Calculated properties

Within HSE06-D3//r²SCAN+rVV10, HNMe2 adsorbed on α-cristobalite SiO2(101) with 4.9 Si-CH3 per nm² (0.61 intact molecules per nm²) (remark: not checked against measurements) is found to have an adsorption energy E_ads (negative = exothermic) of -0.38 eV. Within RPA+rSE@PBEsol//r²SCAN+rVV10, AlMe2Cl-adsorbed Si(111) slab with one H atom on each top Si atom (0.87 intact molecules per nm²) (remark: not checked against measurements; counts from the monomer, though the vapour can be largely dimers) is found to have an adsorption energy E_ads (negative = exothermic) of -0.45 eV. Ta(NMe2)5 adsorbed on fluorinated monoclinic HfO2(001), with 7.6 bridging F per nm² (0.95 intact molecules per nm²) was studied in RPBE-D3//r²SCAN+rVV10 (remark: not checked against measurements; one of several forms of this termination; the surface is metastable, as it has a lower form), where its adsorption energy E_ads (negative = exothermic) equals -1.02 eV. SiH2(NEt2)2 adsorbed on amorphous Al2O3 with 7.2 OH per nm² (0.45 intact molecules per nm²) was studied in ωB97M-V//r²SCAN+rVV10 (remark: not checked against measurements; one small patch, and a learned potential made the glass; the surface is metastable, as it has a lower form), where its adsorption energy E_ads (negative = exothermic) equals -1.48 eV.